At the r2SCAN meta-GGA level, TlW2Nb3 [Cmcm, orthorhombic] shows a net magnetic moment μ of 0.0 μB/atom.
According to r2SCAN meta-GGA, Ti3Fe3AlSb3 [Imm2] has a net magnetic moment μ of 0.0 μB/atom.
At the r2SCAN meta-GGA level, Y2Ir6Be [Fm-3m] shows a net magnetic moment μ of 0.0 μB/atom.
According to r²SCAN+rVV10, CsDyMgSe3 [Cmcm] (remark: 4f moments left out) has a net magnetic moment μ of 0.0 μB/atom.
At the r²SCAN+U level, Fe8CuBa7As16O44 [Amm2, orthorhombic] shows a net magnetic moment μ of 0.0 μB/atom.
At the r²SCAN+U level, Ti13NiO28 [C2/m, monoclinic] shows a net magnetic moment μ of 0.0 μB/atom.
At the r2SCAN meta-GGA level, Al2GeO4 [Ama2, orthorhombic] shows a net magnetic moment μ of 0.0 μB/atom.
At the r2SCAN meta-GGA level, CaGeSCl [P-3m1, trigonal] shows a net magnetic moment μ of 0.0 μB/atom.
At the r2SCAN meta-GGA level, RhSiAsP [P21] shows a net magnetic moment μ of 0.0 μB/atom.
According to r²SCAN+rVV10, Ca3SiO6 [C2/c, monoclinic] has a net magnetic moment μ of 0.0 μB/atom.
According to r2SCAN meta-GGA, Ni3Ta7O20 [Cmmm] (remark: the magnetic order is undecided) has a net magnetic moment μ of 0.0 μB/atom.
At the DFT (PBEsol) level, InTiRh2 [C2/m, monoclinic] shows a net magnetic moment μ of 0.0 μB/atom.
At the r2SCAN meta-GGA level, Na7Ba4CaMg4SiO4(PO4)7 [P1] shows a net magnetic moment μ of 0.0 μB/atom.
At the r2SCAN meta-GGA level, Hf3Sc6Ag2Sr6Ba6Li4O24Te6 [Immm, orthorhombic] shows a net magnetic moment μ of 0.0 μB/atom.
At the r2SCAN meta-GGA level, RbGa3O5 [P212121] shows a net magnetic moment μ of 0.0 μB/atom.
At the HSE06+D3 level, Cd3MgI8 [P6_3mc, hexagonal] shows a net magnetic moment μ of 0.0 μB/atom.
According to r2SCAN meta-GGA, W24N47Br [P1, triclinic] has a net magnetic moment μ of 0.0 μB/atom.
At the r2SCAN meta-GGA level, La2Cu2Pb [Cmmm] shows a net magnetic moment μ of 0.0 μB/atom.
According to r²SCAN+rVV10, Ba2K2O3 [R-3m, rhombohedral] has a net magnetic moment μ of 0.0 μB/atom.
According to r2SCAN meta-GGA, SnVTa2C2S2 [R-3m, rhombohedral] has a net magnetic moment μ of 0.0 μB/atom.
At the r2SCAN meta-GGA level, Ir6BeGa4Al [P21] shows a net magnetic moment μ of 0.0 μB/atom.
According to r²SCAN+rVV10, spinel MgY2Te4 has a net magnetic moment μ of 0.0 μB/atom.
According to r²SCAN+U, WO3 [P6mm, hexagonal] has a net magnetic moment μ of 0.0 μB/atom.
At the r2SCAN meta-GGA level, Pr4O5 [I4/m, tetragonal] (remark: 4f moments left out) shows a net magnetic moment μ of 0.0 μB/atom.